[B2GP-PLYP-D3(BJ)//ωB97X-D3(BJ)] gaseous W(CO)(NO), name: carbonyl(nitrosyl)tungsten (remark: not checked against measurements; spin-contaminated): ionization energy without geometry relaxation = 7.57 eV, EA (vertical) = 2.03 eV, electron affinity (adiabatic) = 2.10 eV, anion VDE = 2.13 eV
[r2SCAN-D4//ωB97X-D3(BJ)] gaseous RhCp(N2), name: (cyclopentadienyl)(dinitrogen)rhodium (remark: not checked against measurements; a ground state's spin is unsure): ionization energy without geometry relaxation = 6.85 eV, adiabatic ionization energy = 6.64 eV, EA (vertical) = 0.96 eV, electron affinity (adiabatic) = 1.32 eV
[r2SCAN-D4//ωB97X-D3(BJ)] gaseous AlMe(SiMe3), name: methyl(trimethylsilyl)aluminium (remark: not checked against measurements): ionization energy without geometry relaxation = 6.53 eV, adiabatic ionization energy = 5.77 eV, EA (vertical) = 0.62 eV, electron affinity (adiabatic) = 0.90 eV, anion VDE = 1.22 eV
[B2GP-PLYP-D3(BJ)//ωB97X-D3(BJ)] gaseous TeH(NMe2), name: (dimethylamido)hydridotellurium (remark: not checked against measurements): ionization energy without geometry relaxation = 8.30 eV, adiabatic ionization energy = 7.45 eV, adiabatic electron affinity (optimised anion fragmented but still loosely held together) = 0.56 eV, vertical detachment energy of the anion (weakly bound fragments) = 2.24 eV
[ωB97M-V//ωB97X-D3(BJ)] gaseous BMe2(O2CH), name: (formato)dimethylborane (remark: not checked against measurements): ionization energy without geometry relaxation = 11.04 eV, adiabatic ionization energy = 9.83 eV
[ωB97M-V//ωB97X-D3(BJ)] gaseous Si(OMe)2(OEt), name: ethoxodimethoxosilicon (remark: not checked against measurements): ionization energy without geometry relaxation = 7.45 eV, adiabatic ionization energy = 5.86 eV, EA (vertical) = 0.58 eV, electron affinity (adiabatic) = 1.55 eV, anion VDE = 2.39 eV
[r2SCAN-D4//ωB97X-D3(BJ)] gaseous SbH, name: antimony monohydride (remark: not checked against measurements): ionization energy without geometry relaxation = 8.84 eV, adiabatic ionization energy = 8.85 eV, EA (vertical) = 1.21 eV, electron affinity (adiabatic) = 1.23 eV, anion VDE = 1.22 eV
[PBE0-D3(BJ)//ωB97X-D3(BJ)] gaseous PBr3, name: phosphorus tribromide: ionization energy without geometry relaxation = 9.69 eV
[ωB97M-V//ωB97X-D3(BJ)] gaseous SiFI, name: fluoroiodosilylene: ionization energy without geometry relaxation = 9.61 eV, adiabatic ionization energy = 9.47 eV
[B2GP-PLYP-D3(BJ)//ωB97X-D3(BJ)] gaseous PCl2, name: phosphorus dichloride (remark: not checked against measurements): ionization energy without geometry relaxation = 8.75 eV, adiabatic ionization energy = 8.60 eV, EA (vertical) = 1.27 eV, electron affinity (adiabatic) = 1.53 eV, anion VDE = 1.70 eV
[CCSD(T)//ωB97X-D3(BJ)] gaseous Si3H8, name: trisilane: ionization energy without geometry relaxation = 10.06 eV, adiabatic ionization energy = 9.23 eV
[B2GP-PLYP-D3(BJ)//ωB97X-D3(BJ)] gaseous Co(C2Me2)(CO)(NO), name: (2-butyne)(carbonyl)(nitrosyl)cobalt (remark: not checked against measurements): ionization energy without geometry relaxation = 7.68 eV, adiabatic ionization energy = 7.21 eV